Calculated properties

Task: estimate the DFT (LDA) result for cubic EuS [Fm-3m].
Answer: average Fermi velocity 1.574 10⁵ m/s and largest local magnetic moment (spin contribution) 6.683 Bohr magnetons

Task: estimate the DFT-PBEsol result for hcp Mg [P63/mmc] (started as hcp) (remark: doubtful).
Answer: average Fermi velocity 9.198 10⁵ m/s

Q: What does DFT-PBE give for CdIn [Pmmn] (-3% biaxial strain in the (001) plane) (remark: doubtful)?
A: The average Fermi velocity is 11.54 10⁵ m/s.

Task: estimate the MS2 result for hexagonal NbC [P6_3/mmc] (in the unit cell of NbN) (remark: doubtful).
Answer: average Fermi velocity 4.295 10⁵ m/s

Task: estimate the rSCAN result for hexagonal ZrN [P6_3/mmc] (uniaxially strained by +1.5% along [11-20]) (remark: doubtful).
Answer: average Fermi velocity 4.623 10⁵ m/s

Q: What does rev-vdW-DF2 give for 1T-TiSe2?
A: The average Fermi velocity is 3.748 10⁵ m/s.

Task: estimate the DFT (LDA) result for LiCo2Sn [Fm-3m] (on the lattice of LiPd2Sn).
Answer: average Fermi velocity 2.228 10⁵ m/s and largest local magnetic moment (spin contribution) 0.000 Bohr magnetons

Q: What does DFT-r2SCAN give for tetragonal CuPt [P4/mmm]?
A: The average Fermi velocity is 4.428 10⁵ m/s.

Q: What does DFT-PBE give for trigonal GaAlNSb [P3m1] (remark: doubtful)?
A: The average Fermi velocity is 4.481 10⁵ m/s.

Q: What does WC give for hexagonal NiAg [P-6m2]?
A: The average Fermi velocity is 2.842 10⁵ m/s and the largest local magnetic moment (spin contribution) is 0.354 Bohr magnetons.

Q: What does DFT-PBEsol give for CaHoPd2 [Fm-3m] (+3% biaxial strain in the (001) plane, other dimensions held) (remark: not the ground state)?
A: The average Fermi velocity is 0.976 10⁵ m/s, the spin polarization near E_F is -85.16 %, the largest local magnetic moment (spin contribution) is 3.521 Bohr magnetons, the E(ε) − E(0) is 16.89 meV atom⁻¹ and the average in-plane stress (tensile positive) is 4.283 GPa.

Task: estimate the DFT-PBEsol result for orthorhombic GePbCSn [Pmm2] (external pressure of 4.5 GPa) (remark: doubtful).
Answer: average Fermi velocity 7.302 10⁵ m/s

Task: estimate the rev-vdW-DF2 result for orthorhombic ordered HgS0.5Se0.5 [Amm2] (in the unit cell of Pb2SSe).
Answer: average Fermi velocity 2.808 10⁵ m/s

Task: estimate the DFT-PBEsol result for γ′-TaCo3.
Answer: average Fermi velocity 2.639 10⁵ m/s

Task: estimate the vdW-DF-cx result for BePbSTe [R3m].
Answer: average Fermi velocity 11.46 10⁵ m/s

Task: estimate the DFT-r2SCAN result for IrAl3 [R-3m] (-1.6% uniaxial strain along [1-100]) (remark: doubtful).
Answer: average Fermi velocity 6.778 10⁵ m/s

Task: estimate the DFT-PBE result for cubic ReO3 ([001] axis strained by +2%, remaining dimensions unchanged).
Answer: average Fermi velocity 8.348 10⁵ m/s, E(ε) − E(0) 9.835 meV atom⁻¹ and σ (uniaxial, tension positive) 11.29 GPa

Q: What does DFT-r2SCAN give for AgIn [P3m1] (-0.8% uniaxial strain along [0001])?
A: The average Fermi velocity is 9.939 10⁵ m/s, the E(ε) − E(0) is 0.386 meV atom⁻¹ and the σ (uniaxial, tension positive) is -0.696 GPa.

Task: estimate the DFT-PBEsol result for cubic Sb [Pm-3m].
Answer: average Fermi velocity 16.21 10⁵ m/s

Task: estimate the revPBE result for trigonal CoNiPCl [P3m1].
Answer: average Fermi velocity 2.647 10⁵ m/s and largest local magnetic moment (spin contribution) 1.924 Bohr magnetons

Q: What does WC give for hexagonal BaPtSb [P-6m2] (remark: doubtful)?
A: The average Fermi velocity is 4.246 10⁵ m/s.

Q: What does r2SCAN+rVV10 give for trigonal SnBiF [P3m1] (remark: doubtful)?
A: The average Fermi velocity is 7.521 10⁵ m/s.

Q: What does DFT (LDA) give for tetragonal ZnPbS2 [P4mm] (external pressure of 2 GPa)?
A: The average Fermi velocity is 5.044 10⁵ m/s.

Task: estimate the DFT-PBE result for L12 PdAu3 [Pm-3m].
Answer: average Fermi velocity 8.205 10⁵ m/s

Task: estimate the DFT-PBE result for hexagonal CaSi2 [P6/mmm] (in the unit cell of BaSi2) (remark: doubtful).
Answer: average Fermi velocity 7.229 10⁵ m/s

Task: estimate the PBE+D3(BJ) result for trigonal Zn2SbBr [P3m1] (in the unit cell of Zn2AsBr) (remark: doubtful).
Answer: average Fermi velocity 4.722 10⁵ m/s

Task: estimate the DFT-PBEsol result for cubic MnZn [Pm-3m] (remark: doubtful).
Answer: average Fermi velocity 2.844 10⁵ m/s, isotropic shear modulus μ (Hill approximation) 52.69 GPa, VRH-averaged elastic modulus E 140.8 GPa, elastic stiffness coefficient c11 158.8 GPa and ν_H 0.336

Task: estimate the DFT-PBE result for hexagonal close-packed Sn (external pressure of 4.5 GPa) (remark: doubtful).
Answer: average Fermi velocity 13.05 10⁵ m/s

Task: estimate the DFT-PBE result for hexagonal In2Bi [P6/mmm].
Answer: average Fermi velocity 9.279 10⁵ m/s

Q: What does revPBE give for FeSi [Pm-3m]?
A: The average Fermi velocity is 2.070 10⁵ m/s.

Task: estimate the PBE+SOC result for B2 CoAl [Pm-3m] (remark: doubtful).
Answer: average Fermi velocity 3.030 10⁵ m/s

Q: What does DFT-PBEsol give for hexagonal FeCo2Ni [P-6m2]?
A: The average Fermi velocity is 2.576 10⁵ m/s, the spin polarization near E_F is -61.39 % and the largest local magnetic moment (spin contribution) is 2.300 Bohr magnetons.